DFT results

Crystal	Symmetry	Method	Permittivity at 633 nm (ε1)	Permittivity at 633 nm (ε2)
ordered SrIn$_{0.5}$Al$_{3.5}$	#115	DFT (r2SCAN)	3.7	34
SrNi$_3$As$_2$	#12	DFT (r2SCAN)	-0.92	12
BaMgPt2In	I-4m2	DFT (r2SCAN)	-4.7	11
Hf$_2$ZrMo	#123	DFT (r2SCAN)	-3.4	16
Ca$_2$Rh$_3$IrP$_4$	#115	DFT (r2SCAN)	-3.2	16
Ba2Ni2Ga	R-3m	r2SCAN+rVV10	0.16	12
Sr$_2$Ag$_4$AuGa$_3$	#115	DFT (r2SCAN)	-13	12
Ca$_3$Pd$_4$Sn$_4$	#217	DFT (r2SCAN)	-4.4	15
MoPd$_5$Cu$_4$	#123	DFT (r2SCAN)	-7.4	22
BaMg2Ag2Ga2	R-3m	DFT (r2SCAN)	-3.5	8.2
Sn4SbTe5	I4/m	r2SCAN+rVV10	-29	34
Y$_5$Ir$_2$Au	#140	DFT (r2SCAN)	-3.1	19
MgMoRh6	P4/mmm	DFT (r2SCAN)	-18	46
LaTa2O6	C2/m	DFT (r2SCAN)	3.3	0.46
Sr$_2$Pd$_4$Ge$_3$P	#115	DFT (r2SCAN)	-9.6	11
LaTh$_4$Se$_5$	#12	r2SCAN+rVV10	-8.2	4.8
Y$_3$In$_3$HfTe$_8$	#166	r2SCAN+rVV10	14	6.4
CaPdAs	#62	DFT (r2SCAN)	3.4	3.3
ScZnGaSn	#47	DFT (r2SCAN)	-9.0	33
Ag$_2$Au$_6$Zn	#136	DFT (r2SCAN)	-15	3.4
ordered Hf$_{0.125}$Zr$_{0.875}$	#71	DFT (r2SCAN)	-3.8	26
MoPt2	Immm	DFT (r2SCAN)	11	38
Y$_5$P$_4$Te	#71	DFT (r2SCAN)	10	6.3
Rh$_2$IrTe$_6$	#12	DFT (r2SCAN)	14	24